Calculated properties

We ran ωB97M-V//r2SCAN+rVV10 with a CCSD(T) cluster correction on the etch step (*Si)SiH2Cl → *SiH + SiHCl(g) (SiHCl leaving) on Si(111), with one H on each top Si atom (1.15 nm² cell) (remark: r2SCAN+rVV10 missed its lab check on barriers; the products lie above the transition state; the saddle covers only part of the step) and found that its ΔE‡ is 1.96 eV and its largest cumulative energy rise from any state to a later one on the reaction and desorption pathway is 2.37 eV.
When the reaction O-H* + Y(MeCp)3 → O-Y(MeCp)2* + MeCpH (first ligand exchange) on α-cristobalite SiO2(101) with single silanols (one OH per surface Si) at 4.9 per nm² (lateral cell area of 1.63 nm²) is calculated with r2SCAN+rVV10 (remark: this method missed its lab check on barriers), the activation energy from the adsorbed state is 0.57 eV, the energy of the transition state above the separated reactants is -0.84 eV, the reverse activation barrier measured from the adsorbed final state is 0.74 eV and the max(Ej − Ei) over all states i and later states j of the reaction path, including the desorbed state is 0.78 eV.